DFT results

| Compound | Space group | Theory | Result |
|---|---|---|---|
| LuInSi₂O₇ | #5 | r2SCAN | mean In–neighbor distance (6 nearest neighbors) 2.180 Å; mean Lu–neighbor distance (6 nearest neighbors) 2.232 Å |
| InCl2Br | Cm | HSE06+D3 | mean In–neighbor distance (6 nearest neighbors) 2.583 Å |
| InScAlN₃ | #12 | HSE06 | mean In–neighbor distance (6 nearest neighbors) 2.282 Å |
| AuCu₄In₂Sn | #25 | r2SCAN | mean In–neighbor distance (6 nearest neighbors) 2.680 Å |
| AlInV2O8 | C2/m | r2SCAN | mean In–neighbor distance (6 nearest neighbors) 2.178 Å; mean Al–neighbor distance (6 nearest neighbors) 1.908 Å |